DFT results

At the LDA level, NiAu2Sb6 (P-31m) shows a density of states N(E) averaged over approximately E_F ± 0.4 eV of 0.441 states/eV per atom.
At the r2SCAN level, vanadium incorporated on the chromium sublattice in Sc2CrIr5B2 (P4/mbm) (1/4 substitution) shows a density of states N(E) averaged over approximately E_F ± 0.4 eV of 0.342 states/eV per atom, a spin polarization near the Fermi level of 57.69 % and a maximum site-projected spin moment of 2.987 μ_B.
According to TM, TiNiAl5 (R3m) has a density of states N(E) averaged over approximately E_F ± 0.4 eV of 0.529 states/eV per atom.
According to optB88-vdW, TiTa2NbC4 (P4/mmm) has a density of states N(E) averaged over approximately E_F ± 0.4 eV of 0.327 states/eV per atom.
According to r2SCAN, neutral iridium on the copper site in IrCu2Al3 (P4/mmm) (supercell of 24 atoms) has a density of states N(E) averaged over approximately E_F ± 0.4 eV of 0.271 states/eV per atom.
At the PBEsol level, a neutral vacancy on the germanium sublattice in BaPd3Ge (Imma) (supercell of 30 atoms) shows a density of states N(E) averaged over approximately E_F ± 0.4 eV of 0.376 states/eV per atom.
At the LDA level, CuInGe2O6 (R3) shows a density of states N(E) averaged over approximately E_F ± 0.4 eV of 0.686 states/eV per atom.
According to HSEsol, Pt substituting for Rh in Zr4RhCu3 (R-3m) (1 in 4) has a density of states N(E) averaged over approximately E_F ± 0.4 eV of 0.627 states/eV per atom.
At the BEEF-vdW level, a neutral vacancy on the yttrium sublattice (site 1 of 3) in MgY3Ag4 (P4/mmm) (supercell of 32 atoms) shows a density of states N(E) averaged over approximately E_F ± 0.4 eV of 0.774 states/eV per atom.
According to r2SCAN, chromium incorporated on the ruthenium sublattice in ThCr2Si2-type BaRu2As2 (Cr doping level: 10%) has a density of states N(E) averaged over approximately E_F ± 0.4 eV of 0.409 states/eV per atom, a spin polarization near the Fermi level of -11.77 %, a total spin magnetic moment of the cell of 3.185 μ_B and a maximum site-projected spin moment of 3.140 μ_B.
At the r2SCAN+rVV10 level, a neutral vacancy on the nickel sublattice (site 2 of 3) in VNi5 (Cmmm) (supercell of 36 atoms) shows a density of states N(E) averaged over approximately E_F ± 0.4 eV of 1.072 states/eV per atom.
According to TM, arsenic incorporated on the phosphorus sublattice in HfFeP (Pnma) (1/8 substitution) has a density of states N(E) averaged over approximately E_F ± 0.4 eV of 0.660 states/eV per atom.
According to MS-PBEl, neutral antimony on the palladium site in MgPt4PdSb (P4/mmm) (supercell of 28 atoms) has a density of states N(E) averaged over approximately E_F ± 0.4 eV of 0.329 states/eV per atom.
According to HSE06, silver incorporated on the gold sublattice in L10 AuCu (Ag doping level: 6.25%) has a density of states N(E) averaged over approximately E_F ± 0.4 eV of 0.218 states/eV per atom.
According to PBEsol, silicon incorporated on the gallium sublattice in PdNiCuGa (I-4m2) (1/8 substitution) has a density of states N(E) averaged over approximately E_F ± 0.4 eV of 0.344 states/eV per atom.
According to HSE06, Pb substituting for Hf (site 2 of 2) in Hf3Ta2NbC6 (P-3m1) (1 in 9) has a density of states N(E) averaged over approximately E_F ± 0.4 eV of 0.236 states/eV per atom.
At the r2SCAN level, hafnium incorporated on the yttrium sublattice (14-fold site) in MgY4Rh5 (P4/mmm) (1/16 substitution) shows a density of states N(E) averaged over approximately E_F ± 0.4 eV of 0.409 states/eV per atom.
At the HSE12s level, a neutral vacancy on the zirconium sublattice in Zr2BTe (P63/mmc) (supercell of 32 atoms) shows a density of states N(E) averaged over approximately E_F ± 0.4 eV of 0.394 states/eV per atom.
According to r2SCAN, the neutral boron interstitial in Fe6CoGe (R-3m) (supercell of 32 atoms) has a density of states N(E) averaged over approximately E_F ± 0.4 eV of 0.507 states/eV per atom, a spin polarization near the Fermi level of -33.64 %, a total spin magnetic moment of the cell of 69.03 μ_B and a maximum site-projected spin moment of 2.914 μ_B.
According to LDA, a neutral native yttrium interstitial in Y2ZnAl (Amm2) (supercell of 24 atoms) has a density of states N(E) averaged over approximately E_F ± 0.4 eV of 0.923 states/eV per atom.
At the rVV10 level, Zr2SeTe2S (Cm) shows a density of states N(E) averaged over approximately E_F ± 0.4 eV of 0.225 states/eV per atom, a Voigt–Reuss–Hill shear modulus of 18.35 GPa, an aggregate Young's modulus Y (VRH) of 45.72 GPa, a maximum phonon frequency at Γ (simulation cell) of 286.5 cm-1, a formation energy referenced to the Pm phases of Zr2SeTe3 and Zr2SeS3 of 2.099 meV per atom and a Poisson's ratio ν_H in the Hill approximation of 0.246.
According to MVS, C substituting for P (5-fold site) in WP2 (Cmc21) (12.5% C) has a density of states N(E) averaged over approximately E_F ± 0.4 eV of 0.228 states/eV per atom.
According to HSE12, calcium incorporated on the palladium sublattice (4-fold site) in dipalladium silicide (P31m) (1/18 substitution) has a density of states N(E) averaged over approximately E_F ± 0.4 eV of 0.179 states/eV per atom.
According to GFN1-xTB (tight binding), GeSiC (Cm) has a density of states N(E) averaged over approximately E_F ± 0.4 eV of 0.103 states/eV per atom.
At the HSEsol level, arsenic incorporated on the selenium sublattice (site 3 of 4) in NbWS2Se2 (P3m1) (1/16 substitution) (remark: doubtful: the cells may differ in a second way, such as a distortion that only some of them made, so their differences needn't come from the stated change) shows a density of states N(E) averaged over approximately E_F ± 0.4 eV of 0.297 states/eV per atom.
At the PBEsol level, Pb substituting for Ga in MgGa3 (Pm-3m) (1 in 24) (remark: doubtful) shows a density of states N(E) averaged over approximately E_F ± 0.4 eV of 0.398 states/eV per atom.
According to r2SCAN+rVV10, iron incorporated on the vanadium sublattice (site 1 of 2) in TaWV2S8 (Pmm2) (1/4 substitution) (remark: doubtful) has a density of states N(E) averaged over approximately E_F ± 0.4 eV of 0.233 states/eV per atom, a spin polarization near the Fermi level of -1.75 %, a total spin magnetic moment of the cell of 2.244 μ_B and a maximum site-projected spin moment of 1.166 μ_B.
At the OFR2 level, Br substituting for S in Lu2FeS4 (Fd-3m) (1 in 16) shows a density of states N(E) averaged over approximately E_F ± 0.4 eV of 0.345 states/eV per atom, a spin polarization near the Fermi level of -98.34 %, a total spin magnetic moment of the cell of 15 μ_B and a maximum site-projected spin moment of 3.240 μ_B.
According to PBEsol, Co3Si (Fm-3m) has a density of states N(E) averaged over approximately E_F ± 0.4 eV of 1.279 states/eV per atom, a spin polarization near the Fermi level of -65.34 % and a maximum site-projected spin moment of 1.435 μ_B.
At the PBEsol level, ThOsSi3 (I4mm) shows a density of states N(E) averaged over approximately E_F ± 0.4 eV of 0.383 states/eV per atom.
According to WC, mercury incorporated on the zinc sublattice in BaZnIn3 (I4mm) (1/5 substitution) has a density of states N(E) averaged over approximately E_F ± 0.4 eV of 0.373 states/eV per atom.
At the SCAN+rVV10 level, BaAg2Zn2 (I4/mmm) shows a density of states N(E) averaged over approximately E_F ± 0.4 eV of 0.456 states/eV per atom.